Calculated properties

## Nb1 Ta4 W3 (space group No. 47)
DFT-r2SCAN results
Bader volume averaged over Ta sites: 15.6 Å³
Bader volume averaged over Nb sites: 16.1 Å³
Bader volume averaged over W sites: 19.4 Å³

## Cs2Cu3CrF12 (space group R-3m)
r²SCAN+U results
Bader volume averaged over Cs sites: 37.7 Å³
Bader volume averaged over Cu sites: 9.0 Å³
Bader volume averaged over Cr sites: 6.3 Å³
Bader volume averaged over F sites: 14.3 Å³

## Ag2 Au1 Zn3 (space group No. 69)
DFT-r2SCAN results
Bader volume averaged over Ag sites: 16.9 Å³
Bader volume averaged over Au sites: 20.2 Å³
Bader volume averaged over Zn sites: 13.6 Å³

## Ba1 Cd1 I1 Sb1 (space group No. 166)
r²SCAN+rVV10 results
Bader volume averaged over Ba sites: 29.0 Å³
Bader volume averaged over Cd sites: 25.4 Å³
Bader volume averaged over Sb sites: 42.1 Å³
Bader volume averaged over I sites: 56.6 Å³

## Au2 La3 Pt1 (space group No. 71)
DFT-r2SCAN results
Bader volume averaged over La sites: 23.1 Å³
Bader volume averaged over Pt sites: 34.4 Å³
Bader volume averaged over Au sites: 35.5 Å³

## Ce1 Fe1 Rh1 Si2 (space group No. 119)
DFT-r2SCAN results
Bader volume averaged over Ce sites: 19.1 Å³
Bader volume averaged over Fe sites: 13.4 Å³
Bader volume averaged over Rh sites: 19.2 Å³
Bader volume averaged over Si sites: 15.2 Å³

## Fe2P2O7·2H2O (space group No. 14)
r²SCAN+U results
Bader volume averaged over Fe sites: 9.8 Å³
Bader volume averaged over H sites: 2.0 Å³
Bader volume averaged over P sites: 2.8 Å³
Bader volume averaged over O sites: 15.0 Å³

## Sr2MgPt4Ga3 (space group P-4m2)
DFT-r2SCAN results
Bader volume averaged over Sr sites: 17.8 Å³
Bader volume averaged over Mg sites: 6.1 Å³
Bader volume averaged over Pt sites: 27.4 Å³
Bader volume averaged over Ga sites: 15.7 Å³

## ScHfC (space group Pmmn)
DFT-r2SCAN results
Bader volume averaged over Sc sites: 14.1 Å³
Bader volume averaged over Hf sites: 20.3 Å³
Bader volume averaged over C sites: 16.3 Å³

## Ba1 Nb2 O6 (space group No. 83)
DFT-r2SCAN results
Bader volume averaged over Ba sites: 22.8 Å³
Bader volume averaged over Nb sites: 9.0 Å³
Bader volume averaged over O sites: 14.1 Å³

## Mo2FeB2 (space group P4/mbm)
DFT-r2SCAN results
Bader volume averaged over Mo sites: 12.5 Å³
Bader volume averaged over Fe sites: 10.2 Å³
Bader volume averaged over B sites: 8.7 Å³

## Ba3 Ge1 In1 (space group No. 12)
DFT-r2SCAN results
Bader volume averaged over Ba sites: 34.5 Å³
Bader volume averaged over In sites: 52.9 Å³
Bader volume averaged over Ge sites: 44.6 Å³

## Li4CaB10O16(OH)4 (space group Pnc2)
DFT-r2SCAN results
Bader volume averaged over Li sites: 3.1 Å³
Bader volume averaged over Ca sites: 12.3 Å³
Bader volume averaged over H sites: 3.2 Å³
Bader volume averaged over B sites: 1.3 Å³
Bader volume averaged over O sites: 14.4 Å³

## Ca2 Ir4 Mg1 Sn3 (space group No. 115)
DFT-r2SCAN results
Bader volume averaged over Ca sites: 14.2 Å³
Bader volume averaged over Mg sites: 6.0 Å³
Bader volume averaged over Ir sites: 28.2 Å³
Bader volume averaged over Sn sites: 20.6 Å³

## RbLiNpSe3 (space group Cmcm)
r²SCAN+rVV10 results
Bader volume averaged over Rb sites: 28.2 Å³
Bader volume averaged over Li sites: 3.5 Å³
Bader volume averaged over Np sites: 20.4 Å³
Bader volume averaged over Se sites: 38.5 Å³

## S5 Sb1 Sc6 (space group No. 12)
DFT-r2SCAN results
Bader volume averaged over Sc sites: 11.1 Å³
Bader volume averaged over Sb sites: 33.6 Å³
Bader volume averaged over S sites: 25.5 Å³